Simulation summary

HSE06 on r²SCAN geometries predicts that an O atom (bonded to 3 Ga at 1.90 to 1.97 Å) in InGaZnO₄ (amorphous, low density, 4.75 g/cm³) (defect-free, melt-quenched sample 1) (remark: such values missed their lab check; a learned potential made the glass) has an oxygen-17 quadrupolar coupling C_Q of 5.24 MHz.

LAK on r²SCAN geometries predicts that an O atom (bonded to 3 In; 2.59 Å from the defect) at interstitial H (charge -1; as H on metal; nearest metals In at 1.8 Å, Zn at 1.9 Å, In at 2.7 Å, Zn at 2.8 Å and Zn at 3.6 Å) in amorphous In-Ga-Zn oxide (In:Ga:Zn = 5:1:3) (remark: such values missed their lab check; a learned potential made the glass; usually not the lowest form at this charge) has an oxygen-17 quadrupolar coupling C_Q of 4.59 MHz.